LDA gives ZnSnSeO<sub>6</sub> (P312, trigonal) (remark: doubtful) a relative permittivity ε<sub>r</sub> (electronic contribution, averaged over directions) of 4.716 and a polarization-averaged long-wavelength refractive index of 2.172.
GGA-PBEsol gives Cs<sub>2</sub>Rb<sub>2</sub>BeAsP (R3m, rhombohedral) (ε<sub>biax</sub> = +1.5% in the (0001) plane) (remark: doubtful) a relative permittivity ε<sub>r</sub> (electronic contribution, averaged over directions) of 4.928 and a polarization-averaged long-wavelength refractive index of 2.220.
r²SCAN gives Cs<sub>3</sub>RbPd<sub>2</sub>Te<sub>3</sub>Se (P1, triclinic) (remark: doubtful: the k-mesh, or the interpolation on it, may be too coarse) a relative permittivity ε<sub>r</sub> (electronic contribution, averaged over directions) of 6.353.
GGA-PBEsol gives InGaAlP<sub>2</sub>As (Cm, monoclinic) (remark: doubtful) a relative permittivity ε<sub>r</sub> (electronic contribution, averaged over directions) of 10.84 and a polarization-averaged long-wavelength refractive index of 3.293.
GGA-PBEsol predicts that NaTaAs2 (I-42d) (remark: doubtful) has a relative permittivity ε<sub>r</sub> (electronic contribution, averaged over directions) of 12.90 and a polarization-averaged long-wavelength refractive index of 3.591.
GGA-PBEsol predicts that Cs<sub>2</sub>SI<sub>4</sub>Br<sub>2</sub> (I4/mmm, tetragonal) (remark: doubtful) has a relative permittivity ε<sub>r</sub> (electronic contribution, averaged over directions) of 7.341 and a polarization-averaged long-wavelength refractive index of 2.709.
GGA-PBEsol predicts that ordered Ga<sub>0.5</sub>Al<sub>0.5</sub>As (Pmm2, orthorhombic) (same cell size and shape as GaAlP<sub>2</sub>) (remark: doubtful) has a relative permittivity ε<sub>r</sub> (electronic contribution, averaged over directions) of 10.36 and a polarization-averaged long-wavelength refractive index of 3.219.
SG4 predicts that Ga<sub>5</sub>AlN<sub>6</sub> (gallium aluminum nitride) (P3m1, trigonal) has a relative permittivity ε<sub>r</sub> (electronic contribution, averaged over directions) of 5.722, a polarization-averaged long-wavelength refractive index of 2.392 and an optical anisotropy Δn (n<sub>e</sub> − n<sub>o</sub>) of -0.007.
GGA-PBEsol gives ordered Rb<sub>1.5</sub>K<sub>0.5</sub>Po (P-4m2, tetragonal) a relative permittivity ε<sub>r</sub> (electronic contribution, averaged over directions) of 3.900 and a polarization-averaged long-wavelength refractive index of 1.975.
GGA-PBEsol gives Ba<sub>2</sub>CaPb<sub>3</sub>S<sub>6</sub> (barium calcium lead sulfide) (C2/m, monoclinic) a relative permittivity ε<sub>r</sub> (electronic contribution, averaged over directions) of 7.714 and a polarization-averaged long-wavelength refractive index of 2.777.
r2SCAN+D3(BJ)-ATM gives Ba<sub>2</sub>SrO<sub>3</sub> (barium strontium oxide) (Immm, orthorhombic) (under uniaxial strain of +3% in the [010] direction) a relative permittivity ε<sub>r</sub> (electronic contribution, averaged over directions) of 3.778 and a polarization-averaged long-wavelength refractive index of 1.944.
r2SCAN+D3(BJ)-ATM predicts that In<sub>3</sub>GaAlP<sub>5</sub> (indium gallium aluminum phosphide) (Cm, monoclinic) has a relative permittivity ε<sub>r</sub> (electronic contribution, averaged over directions) of 9.088 and a polarization-averaged long-wavelength refractive index of 3.015.